| Formula | Symmetry | System | Theory | Remark | Result | experiment |
|---|---|---|---|---|---|---|
| CaBiO3 | R3 | - | r2SCAN meta-GGA | - | electronic permittivity 4.69; ionic permittivity 17.1; refractive index 2.17; birefringence 0.232; reflectance below the gap 0.136; electronic polarisability 9.79 Å³ per formula unit | - |
| PtAlTaO$_{6}$ | P4$_{2}$nm | - | HSE06 hybrid DFT | - | electronic permittivity 5.18; refractive index 2.28; birefringence 0.156; reflectance below the gap 0.152; electronic polarisability 13.1 Å³ per formula unit | - |
| YInSe2 | R3m | - | r²SCAN+rVV10 | - | mean on site force constant (Y) 118 N/m; mean on site force constant (In) 18 N/m; mean on site force constant (Se) 79 N/m | - |
| Mg$_{2}$HfTiN$_{4}$ | P2/m | electrons | r²SCAN with spin–orbit coupling | The undoped crystal's own electrons and holes change the coefficient by 10 μV/K or more up to 10¹⁸ per cm³ at 900 K, and the second set's often at heavier doping and lower temperature too. Those values hang on the gap, and on giving electrons and holes the same relaxation time. r2SCAN usually makes a gap too narrow. HSE06 gives these bands a gap of 1.54 eV | Seebeck coefficient at 900 K (doping 1e+18 per cm³) -479 μV/K; Seebeck coefficient at 900 K (doping 1e+19 per cm³) -461 μV/K; Seebeck coefficient at 900 K (doping 1e+20 per cm³) -273 μV/K; Seebeck coefficient at 900 K (doping 1e+21 per cm³) -116 μV/K | - |
| NbP2O7 | P21 | at 600 K | r2SCAN meta-GGA | - | cubic forces at classical thermal displacements percent of harmonic 19; four phonon percent of heat carrying phonons scattering 35; tunnelling percent of conductivity 41 | - |
| MoO$_{3}$ (molybdic anhydride) | R3c | - | r2SCAN meta-GGA | - | highest phonon frequency 1021 cm-1; mean phonon frequency 408 cm-1; Debye temperature of the mean phonon frequency 782 K; widest phonon gap 256 cm-1; zero point energy 75.9 meV/atom; isochoric specific heat at 298 K 0.500 J/(g K) | MoO3 (Pnma): Debye temperature 340 K (calorimetric, specific heat) |
| LiGeTaO5 | P21/c | - | HSE06 hybrid DFT | - | electronic permittivity 3.46; refractive index 1.86; birefringence 0.094; reflectance below the gap 0.090; electronic polarisability 10.8 Å³ per formula unit | - |
| Ag$_{2}$Au$_{3}$ | I4/mmm | - | PBEsol with spin–orbit coupling | - | highest phonon energy 21 meV | - |
| Ta$_{4}$AlC$_{3}$ | P6$_{3}$/mmc | - | r2SCAN meta-GGA | - | resistivity at 300 K 50 μΩ cm | resistivity 35.4 μΩ cm (α, 273 K) |
| SmPd2Ge2 | I4/mmm, tetragonal | - | r2SCAN meta-GGA | - | rms displacement at 298 K (Sm, c) 0.092 Å; rms displacement at 298 K (Sm, perpendicular to c) 0.084 Å; rms displacement at 298 K (Pd, c) 0.098 Å; rms displacement at 298 K (Pd, perpendicular to c) 0.100 Å; rms displacement at 298 K (Ge, c) 0.088 Å; rms displacement at 298 K (Ge, perpendicular to c) 0.092 Å | - |
| NaAg(NO$_{2}$)$_{2}$ (sodium silver nitrite) | Fdd2 | - | r2SCAN meta-GGA | signs depend on the cell's orientation | Pockels coefficient (r23) 5.73 pm/V; Pockels coefficient (r13) 2.81 pm/V; Pockels coefficient (r42) 1.97 pm/V; Pockels coefficient (r33) -1.09 pm/V; Pockels coefficient (r51) 0.25 pm/V | - |
| Ge$_{3}$O$_{4}$ | Pbam | T = 600 K | r2SCAN meta-GGA | - | frequency below which heat is carried (50%) 70 cm-1; frequency below which heat is carried (90%) 222 cm-1 | - |
| KNaPrTaO5 | P4/nmm | - | r2SCAN meta-GGA | - | vibrational free energy (50 K) 56 meV/atom; vibrational free energy (100 K) 54 meV/atom; vibrational free energy (200 K) 41 meV/atom; vibrational free energy (298 K) 20 meV/atom; vibrational free energy (600 K) -82 meV/atom; vibrational free energy (1000 K) -274 meV/atom | - |
| SmPtP | P$\bar{6}$m2 | - | r2SCAN meta-GGA | - | phonon energy below which half of the resistivity at 77 K lies 12 meV | - |
| ScCoSi | Pnma | - | r2SCAN meta-GGA | - | highest mode slope 4.7 cm-1/GPa; highest mode Gruneisen parameter 1.44; least Gruneisen parameter of modes from 50 cm-1 0.5; bulk modulus 125 GPa | - |
| Ba$_{2}$Zn$_{2}$Ga$_{2}$Cr$_{7}$Sn$_{2}$O$_{22}$ | P$\bar{3}$m1 | T = 600 K | r²SCAN+U | metallic, and in good metals electrons carry most of the heat; the lattice part leaves out scattering by electrons, so may be too high | lattice thermal conductivity (a) 3.7 W/(m K); lattice thermal conductivity (b) 3.7 W/(m K); lattice thermal conductivity (c) 1.7 W/(m K) | - |